DFT results

NaSH (sodium hydrosulfide) in Pbcm, no. 57 / PBE+D3(BJ) / E_f -0.78 eV per atom; vs measured: NaSH (R-3m): formation enthalpy = -237.23 kJ/mol (298 K)